DFT results

Task: estimate the r²SCAN+rVV10 result for an isolated Ru adatom on Cu(100) whose top layer contains Pb at a fraction of 1/4 (remark: not checked against measurements; the adatom is metastable, as it's lower once it enters or rearranges the surface; it may sink or react before it hops; the added element's arrangement is assumed).
Answer: hopping diffusion barrier in the easiest direction 0.595 eV and barrier for exchange with a surface atom 0.267 eV